Simulation summary

formula  space group  system  theory  remark  result
RuRhAlSi  No. 216  -  vdW-DF3-opt1  -  near-Fermi-level density of states (DOS, window half-width ≈ 0.2 eV) 0.301 states/eV per atom; average Fermi velocity 4.022 10⁵ m/s
HoCuS2  Pnma  -  DFT-PBEsol  not the ground state  highest spin moment of any atom 3.748 Bohr magnetons
Ta<sub>4</sub>Nb<sub>5</sub>  No. 164  manganese-on-tantalum substitution (next to 8 Nb), 1-in-16 replacement  DFT-PBEsol  -  near-Fermi-level density of states (DOS, window half-width ≈ 0.4 eV) 1.288 states/eV per atom
Rb<sub>2</sub>LiLuCl<sub>6</sub>  No. 225  neutral lithium monovacancy, periodic cell with 40 atoms  RS-DDH  doubtful  total magnetic moment per cell 1 Bohr magnetons
Ni<sub>3</sub>Cd<sub>4</sub>  No. 139  -  DFT-r2SCAN  -  volume 15.7 Å³/atom
Zn<sub>6</sub>Se<sub>5</sub>Te  No. 8  neutral selenium monovacancy (site 1 of 5), 36-atom host supercell, chemical potentials taken from the elemental phases  r²SCAN+D4+SOC  doubtful: it includes the strain energy of another functional's geometry  E<sub>f</sub> 3.92 eV
Lu<sub>2</sub>Pt  No. 62  (010)-oriented surface, 4.6 Å thick film  r²SCAN+SOC  -  EA 2.84 eV
YSc<sub>2</sub>Pd<sub>4</sub>Zn  No. 166  (11-20)-oriented surface, 11.4 Å thick film  HISS  -  near-Fermi-level density of states (DOS, window half-width ≈ 0.2 eV) 0.565 states/eV per atom